We ran DFT-LDA on Br substituting for Se (site 5 of 5) in ZrPt3Se5Te3 [P3m1] (1 in 15) and found that its average DOS within approximately ±0.4 eV of the Fermi level is 0.383 states/eV per atom.
We ran HSE on a 2D form of rhombohedral SnGeO3 [R-3, no. 148] (2 layers) and found that its computed lowest direct bandgap is 4.026 eV.
We ran PBEsol+U on Pu2SOF2 [P-4m2] and found that its computed bandgap energy is 2.19 eV.
When FeCo3Si4 [R3] is calculated with r²SCAN, the average DOS within approximately ±0.4 eV of the Fermi level is 0.426 states/eV per atom, the degree of spin polarisation around EF is -44.33 % and the largest local spin magnetic moment μ_spin is 0.825 μ_B.